Compound & Space group & Method & Remark & Highest-frequency Γ mode without LO–TO splitting [cm-1] \\
\hline
Ba₄InSbO₈ & Cmmm & r2SCAN & without LO-TO splitting & 710 \\
GaAl₃O₆ & R3̄ & r2SCAN & without LO-TO splitting & 819 \\
U(PO₄)Cl & Cmcm & r²SCAN+U & without LO-TO splitting & 1092 \\
Hg₅TeS₄ & P3m1 & r²SCAN+rVV10 & without LO-TO splitting & 284 \\
Ti10Ga6N & P-31m & r2SCAN & without LO-TO splitting & 475 \\
Ba2La2Mn4O11 & Cmmm & r²SCAN+U & without LO-TO splitting & 623 \\
CoAlO₃ & R3̄ & r²SCAN+U & without LO-TO splitting & 749 \\
AgNiF₅ & C2/c & r²SCAN+U & without LO-TO splitting & 590 \\
C6H6ClO2PSn & P-1 & r²SCAN+rVV10 & without LO-TO splitting & 3176 \\
Sr₃ZnON₂ & P4/mmm & r2SCAN & without LO-TO splitting & 680 \\
BiMnGeO5 & C2/c & r²SCAN+U & has imaginary modes; without LO-TO splitting & 798 \\
SrScRuO₆ & P312 & r2SCAN & without LO-TO splitting & 723 \\
Tl₂PbHfS₄ & C2/c & r²SCAN+rVV10 & without LO-TO splitting & 325 \\
AgAlTe2 & I-42d & r²SCAN+rVV10 & without LO-TO splitting & 318 \\
TiNiSi-type LaPtSn & Pnma & r2SCAN & without LO-TO splitting & 174 \\
CsMo₂O₂(PO₄)(P₂O₇) & P2/c & r²SCAN+U & without LO-TO splitting & 1221 \\